First-principles data

Compound; Case; Functional; Remark; Energy above the wurtzite phase [meV per formula unit]
zinc blende Al0.75Sc0.25N with compensating vacancies on 4.17% of the cation sites and compensating vacancies on 4.17% of the N sites; stress-free, one quasi-random Al34Sc12N46 cell; r2SCAN+rVV10; not checked against measurements; 112.4
Al0.83Sc0.17N in the flat-layer P6_3/mmc-type hexagonal structure (planarity imposed), 4.17% of cation sites occupied by La; zero stress, one Al38Sc8La2N48 special quasirandom structure (SQS); DFT-LDA; not checked against measurements; 156.8
rock salt GaN with Ca on 4.17% of the cation sites and Ti on 4.17% of the cation sites; stress-free, one quasi-random Ga44Ca2Ti2N48 cell; r²SCAN; the same calculation in r2SCAN+rVV10 missed its lab check; 809.7
zinc blende Al0.75Sc0.25N with Y on 4.17% of the cation sites; stress-free, one quasi-random Al34Sc12Y2N48 cell; DFT-LDA; not checked against measurements; 111.0